Formula & System & Functional & Remark & Distance from the Se atom to its nearest neighbour, As (charge 0) [Å] & Displacement of the Se atom from the lattice site (charge 0) [Å] \\
\hline
alpha-As₂Te₃ & point defect Se(Te), on the 4i site with 3 As neighbours at a mean 2.80 Å & HSE & this charge state isn't settled & 2.49 & 0.25 \\